Computed values

compound	system	functional	result
gas-phase reactant complex for MoOF4 + SiH3OSiOSiH3 → MoO(SiF(OSiH3)2)F3	singlet; second reactant: a molecular model of a twofold Si, which is a silylene; surface modeled: silica	ωB97X-D3(BJ)	S_rel (298 K, 1 bar, separated reactants as zero) -174.6 J/(mol K); length of the extra molybdenum-oxygen bond connecting the two reaction partners 2.32 angstrom; Mayer bond index of the additional Mo–O bond joining the two reactants 0.25; Hirshfeld charge of the first reactant fragment 0.00 e
reactant complex of the gas-phase reaction HfCp2Cl2 + Si(OH)(CH3)(OSiH3)2 → Hf(OSi(CH3)(OSiH3)2)Cp2Cl + HCl	singlet; second reactant: a molecular model of a silanol beside a methyl; surface modeled: a low-k organosilicate	ωB97X-D3(BJ)	S_rel (298 K, 1 bar, separated reactants as zero) -206.5 J/(mol K); Hirshfeld charge of the first reactant fragment 0.10 e